Calculated properties

| Compound | Space group | Case | Functional | Result |
|---|---|---|---|---|
| MoO6TaV2 | R3 | -0.8% biaxial strain in the (0001) plane | PBEsol | DOS within ~0.2 eV of EF 0.350 states/eV per atom; DOS spin polarization near EF 58.52 %; largest local spin magnetic moment μ_spin 1.319 μB; energy difference ΔE with respect to the unstrained lattice 1.162 meV per atom; average of the two in-plane principal stresses (tension taken as positive) -2.348 GPa |
| O6Pb2TaZr | Fm-3m | - | v2-sregTM | DOS within ~0.2 eV of EF 0.419 states/eV per atom |